Computed values

We ran r²SCAN on CdZn3Se2Te2 (Pm, no. 6) (ε_biax = +2.4% in the (001) plane) and found that its elastic strain energy is 8.855 meV atom⁻¹ and its average in-plane stress (tensile positive) is 2.192 GPa.
We ran GFN1-xTB (tight binding) on lonsdaleite Ge (ε_biax = +2.4% in the (0001) plane) and found that its elastic strain energy is 11.74 meV atom⁻¹ and its average in-plane stress (tensile positive) is 2.999 GPa.
We ran revPBE+D3(BJ) on 1T-SnSe2 (P-3m1, no. 164) (-1.5% uniaxial strain parallel to [1-100]) and found that its elastic strain energy is 1.660 meV atom⁻¹ and its longitudinal stress in uniaxial tension (+) or compression (−) is -1.433 GPa.
When SnWO5 (Pm) (-1.2% uniaxial strain along [001]) is calculated with SevenNet-l3i5 (machine-learned potential), the elastic strain energy is 0.602 meV atom⁻¹ and the longitudinal stress in uniaxial tension (+) or compression (−) is -1.111 GPa.
When TiWVC2 (R3m, no. 160) ((0001) in-plane biaxial strain of +3.6%, no out-of-plane cell relaxation) is calculated with PET-MAD-S 1.6 (machine-learned potential), the elastic strain energy is 44.23 meV atom⁻¹ and the average in-plane stress (tensile positive) is 16.81 GPa.
We ran GGA-PBE on Pt6GeSi2 (P-62m, no. 189) (ε_biax = +2% in the (0001) plane) (remark: doubtful) and found that its elastic strain energy is 4.092 meV atom⁻¹.
When LiNbO2 (P63/mmc, no. 194) (ε_biax = +0.5% in the (0001) plane) is calculated with MACE-MPA-0 (machine-learned potential), the elastic strain energy is 0.710 meV atom⁻¹ and the average in-plane stress (tensile positive) is 2.268 GPa.
When galena (PbS) (ε_biax = -0.75% in the (001) plane) is calculated with GGA-PBE, the elastic strain energy is 1.548 meV atom⁻¹ and the average in-plane stress (tensile positive) is -1.126 GPa.
We ran PET-OMAD-S (machine-learned potential) on PdAu (R-3m) (+0.5% biaxial strain in the (0001) plane) and found that its elastic strain energy is 0.579 meV atom⁻¹ and its average in-plane stress (tensile positive) is 1.169 GPa.
We ran rev-vdW-DF2 on a 2D sheet of GeSb2Se4 (uniaxially strained in-plane by +2%, normal to a shortest lattice vector) and found that its elastic strain energy is 1.872 meV atom⁻¹ and its uniaxial stress (tension positive) is 1.452 N/m.
When Ge9Si (R3m, no. 160) (ε_biax = +2.4% in the (0001) plane) is calculated with GFN1-xTB (tight binding), the elastic strain energy is 11.18 meV atom⁻¹ and the average in-plane stress (tensile positive) is 2.957 GPa.
We ran r²SCAN on Ba2TiSnO6 (Pmm2, no. 25) ([001] axis strained by +1.6%, remaining dimensions unchanged) and found that its elastic strain energy is 1.814 meV atom⁻¹ and its longitudinal stress in uniaxial tension (+) or compression (−) is 3.087 GPa.
When MgAgAs-type ScAuSn (+1.5% uniaxial strain parallel to [001]) is calculated with CHGNet 0.3.0+D3(BJ) (machine-learned potential), the elastic strain energy is 0.112 meV atom⁻¹ and the longitudinal stress in uniaxial tension (+) or compression (−) is 0.149 GPa.
When GeBi4Te7 (P-3m1, no. 164) (strained +2.25% in shear between [1-100] and [0001]) is calculated with rev-vdW-DF2, the elastic strain energy is 1.642 meV atom⁻¹ and the shear stress is 0.719 GPa.
When Mg2CdZn3O6 (Cm) (-1.5% uniaxial strain along [001]) is calculated with GGA-PBEsol, the elastic strain energy is 0.820 meV atom⁻¹ and the longitudinal stress in uniaxial tension (+) or compression (−) is -1.425 GPa.
We ran MEAM (force field) on MnFe2Co (Cmmm, no. 65) (ε_biax = +4.5% in the (100) plane) and found that its elastic strain energy is 23.46 meV atom⁻¹ and its average in-plane stress (tensile positive) is 7.073 GPa.